* monoclinic Zn₃Cd₃S₂Te₄ (Pm): Stillinger-Weber (force field) cell volume per atom 28 Å^3/atom
* rhombohedral InAlSe₃ (indium aluminum selenide) (R3m): SevenNet-l3i5+D3(BJ) (machine-learned potential) cell volume per atom 25 Å^3/atom
* hexagonal BaSrNi₂S₆ (barium strontium nickel sulfide) (P6̄m2), superlattice with 1/1 periodicity: HSE06 cell volume per atom 21 Å^3/atom
* hexagonal intermetallic TiCuAu (P6/mmm), superlattice with 2/2 periodicity: r2SCAN cell volume per atom 15 Å^3/atom
* Ba2Mg4CoPt (Amm2), 1 + 1 superlattice: PBEsol cell volume per atom 25 Å^3/atom
* cubic intermetallic Sr₂AuBi (Fm3̄m): r2SCAN cell volume per atom 32 Å^3/atom
* Pb3SnTe4 (C2/m): GFN1-xTB (tight binding) cell volume per atom 29 Å^3/atom
* MgCdTeSe (P4/mmm), 1 + 1 superlattice: PBEsol cell volume per atom 24 Å^3/atom